Calculated properties

| compound | space group | theory | result |
|---|---|---|---|
| Lu4Ta2O11 | Cm | DFT (PBE) | net spin moment 0.00 Bohr magnetons per atom |
| Ag₄Ho₃Sb₄ | P4̄3m, No. 215 | DFT (r2SCAN) | ρ_calc 8.34 g/cm³; decomposition energy (negative if stable) 129 meV atom⁻¹; DOS(EF) 0.22 per eV per atom |
| V₂ZrH₂ | I4̄, No. 82 | DFT (PBE) | net spin moment 0.00 Bohr magnetons per atom |
| Sn₂Mg₃Na₂ | Ibam, No. 72 | DFT (r2SCAN) | ρ_calc 3.40 g/cm³; decomposition energy (negative if stable) -2 meV atom⁻¹; cohesive energy 2.25 eV atom⁻¹ |